tetragonal cesium copper phosphide (CsCu2P) (I4_1/amd), at a pressure of 1 GPa by HSE06 => cell volume per atom 30.1 Å³ per atom
Ge3Si3N8 (R3), +1.5% uniaxial strain along [0001] by evGW@r²SCAN => calculated min. direct gap 5.552 eV
Pd3SeS5 (R3), -2% biaxial strain in the (0001) plane by HSE06+D3(BJ) => DOS within ~0.2 eV of EF 0.116 states/eV per atom
orthorhombic Yb4SiSe3 (Pmmm) by SG4 (remark: doubtful: it includes the strain energy of another functional's geometry) => E − E(I4/mmm ordering) -20.55 meV/atom
orthorhombic intermetallic Mn2CoPt2Pd3 (Amm2) by mBEEF => calculated electronic band gap 0.00 eV
C4HN5 (P21/c) by DD-r²SCANH => calculated electronic band gap 6.90 eV
HfGeS4 (I41/a) by GW (G0W0 from r²SCAN) => calculated electronic band gap 1.07 eV
Pb2SeS3 (Pmc21) by r2SCAN => E − E(Fmm2 ordering) -1.999 meV/atom